{"compound": "In₄GaP₄As(010) slab", "space_group": "Cm, No. 8", "system": "6.2 Å thick film", "method": "PBEsol", "electron affinity [eV]": 4.69}
{"compound": "ordered AlSb₀.₇₅As₀.₂₅", "space_group": "P-43m, No. 215", "system": "Si_Al defect, 1 in every 16 substituted", "method": "PBEsol", "lattice constant a [Å]": 6.046, "mean distance from the doped site to its 4 nearest neighbours [Å]": 2.591, "change in volume per atom [%]": -0.021}